r2SCAN+rVV10 predicts that SrBi2As2 (R-3m) has a layer strain when freed of -2.4 %, a layer spacing in the crystal of 8.23 Å and a shortest contact between layers of 3.51 Å.
r2SCAN gives the (110) surface of PdAg2S (Cmcm) (ending in Ag over S, Ag and 2 Pd) a tensile surface stress averaged over directions of 1.9 N/m.
r2SCAN predicts that a dilute Sn solute in hexagonal WRu3 (P-6m2) (remark: it replaces Ru; with a chemical potential of -0.06 eV for the replaced atom) has a heat of solution from its element of 0.08 eV.
HSE06 predicts that F on O's site next to a vacancy of Si in HfSiO4 (I41/amd) (remark: the host may rearrange around F_O–v_Si(+2); a lower state of F_O–v_Si(+2) may be missing; F_O–v_Si can rearrange into a lower defect) has a net spin moment (charge +2) of 3 μB.
r2SCAN predicts that a (110) slab of tetragonal Zr3Ga2 (P4/mbm) (a half-occupied layer of Zr termination above Zr) has a surface energy of 2.08 J/m2.
r2SCAN gives a (001) slab of monoclinic CaY5Se6 (C2/m) (CaY2 termination above 3 Se) a work function of 3.64 eV.
r2SCAN with HSE06 band edges gives a Cl_{S} center in monoclinic CuPt2S4 (P2/m) (site 2m at 0.25 0 0.76, in the growth that favours it most) a formation energy with Fermi level in mid gap of 0.83 eV.
r2SCAN gives a (010) slab of monoclinic Tb2Mo3Si4 (P21/c) (TbMo termination above Si) an outer atoms move out from slab middle (Mo) of -0.27 Å and an outer atoms move out from slab middle (Tb) of 0.09 Å.